{"compound": "Mg4HfSiO8", "space_group": "No. 216", "method": "HSE06+BSE", "refractive index at 589 nm with excitons": 1.842}
{"compound": "ordered Sc0.25Al0.75N", "space_group": "No. 38", "system": "[010] axis strained uniaxially by -2.4%", "method": "HSE06+BSE", "refractive index at 589 nm with excitons": 2.394}
{"compound": "MgBeO2", "space_group": "Pmc21", "method": "HSE06+BSE", "refractive index at 589 nm with excitons": 1.783}
{"compound": "Ba2SrPbTe2S2", "space_group": "No. 10", "method": "HSE06+BSE", "refractive index at 589 nm with excitons": 3.089}
{"compound": "AlB3N4", "space_group": "No. 215", "system": "uniaxial strain ∥ [110]: -1.5%, transverse dimensions constant", "method": "HSE06+BSE", "refractive index at 589 nm with excitons": 2.192}
{"compound": "ordered MgS0.5Se0.5", "space_group": "No. 122", "system": "-1% isotropic strain within the (001) plane", "method": "HSE06+BSE", "refractive index at 589 nm with excitons": 2.328}
{"compound": "LaCN2I", "space_group": "No. 11", "method": "HSE06+BSE", "refractive index at 589 nm with excitons": 2.479}
{"compound": "AgAlSnS4", "space_group": "No. 82", "method": "HSE06+BSE", "refractive index at 589 nm with excitons": 2.686}